First-principles data

- P substituting for Si in atomic layer 1 (site 1, coordinated by 2 Ti, 1 Ge and 3 Si) in sample 4 of an amorphous Ti₀.₅₀(Si,Ge)0.50 contact on Si₀.₅Ge₀.₅: a tunnelling model on HSE06+SOC log10 of the contact resistivity in Ω cm² -8.84
- O on Nb(110) under -2% strain: the mean of r²SCAN and BEEF-vdW O adsorption energy from 1/2 to 1 ML -3.69 eV, energy of swapping the top two layers under oxygen 0.00 eV/atom
- O on Tc(0001) under -3% strain: r²SCAN (our DFT code, four layers) O adsorption energy at 1/4 ML -3.57 eV
- oxygen on a monolayer of Nb on Rh on Nb(110) at -2% strain: the mean of r²SCAN and BEEF-vdW O adsorption energy at 1/4 ML -5.04 eV, O adsorption energy from 1/4 to 1/2 ML -4.64 eV, O adsorption energy from 1/2 to 1 ML -3.96 eV, change in work function at 1/4 ML -0.20 eV, upright O vibration at 1/4 ML 481 cm⁻¹, energy of swapping the top two layers under oxygen 1.1 eV/atom
- O on Sc(0001) under -2% strain: BEEF-vdW (VASP, free layers: 2, k points: 12, layers: 4) O adsorption energy at 1/4 ML -6.13 eV, O adsorption energy from 1/4 to 1/2 ML -6.12 eV
- O on Pt(111) under +7% strain: r²SCAN (our DFT code, four layers) O adsorption energy from 1/2 to 1 ML -0.41 eV
- Σ9(114) molybdenum grain boundary with sulfur both in interstice 1 and substituted at the tight site, plus oxygen in interstice 3: DFT-r2SCAN excess volume 1.64 Å, specific resistance 1.931 fΩ m²
- P hopping along Si⁰-Si²⁺-O at a Si(111)/SiO2 interface, model A (entry 60: Si-Si 2.39 Å, Si-O-Si 147°) at -3.1% strain: HSE06 (CP2K, on relaxed structures, mesh: 1) formation energy relative to the atom in crystalline Si 1.08 eV
- O diffusion via O-Si⁴⁺-O around site 60 in model D of amorphous SiO₂ (Si-O-Si bond angles of 127° and 130°): r²SCAN (CP2K, relaxed) migration barrier 1.94 eV
- Σ5(310) grain boundary in Mo with a vacancy at the loose site: DFT-r2SCAN segregation energy per defect -3.03 eV, excess volume 0.255 Å
- O/W(110) (3 L O₂ at 300 K): BEEF-vdW (VASP) adsorption energy of the last O atoms -3.60 eV, mean O adsorption energy -3.88 eV
- insertion SiH(SiH₃) + H₃Si–OSiH₃ → H₃Si–SiH(SiH₃)–OSiH₃: CCSD(T) (PySCF, jul-cc-pV(D+d)Z) insertion barrier -25.83 kJ/mol
- Σ17(410) Cu GB with C_i at site 2 and C_Cu at the loose site: LDA (VASP, on a learned potential's structure, mesh ang: 32) segregation energy per defect -1.09 eV, boundary energy -0.25 J/m²
- Σ27(552) grain boundary in Mo with C at interstitial site 2 and substitutional S at the tight site: r²SCAN (VASP, on a learned potential's structure, cutoff ev: 450, mesh ang: 32, semicore: True) segregation energy per defect -2.40 eV
- Sn for Si in plane 1 (site 1, with 3 Ti, 2 Ge and 1 Si as neighbours) at a contact of amorphous Ti0.62(Si,Ge)0.38 on Si0.5Ge0.5, sample 3: r²SCAN (VASP, relaxed, force limit: 0.1, k points: 4, spin orbit: False) segregation energy from the bulk -0.38 eV, shift of the electron barrier -0.06 eV, volume added by the dopant 8.03 Å³
- O on Al(111) under -4.8% strain: the mean of r²SCAN and BEEF-vdW O adsorption energy at 1/4 ML -4.36 eV, O adsorption energy from 1/4 to 1/2 ML -4.33 eV, O adsorption energy from 1/2 to 1 ML -4.58 eV, change in work function at 1/4 ML 0.07 eV, energy of swapping the top two layers under oxygen 0.00 eV/atom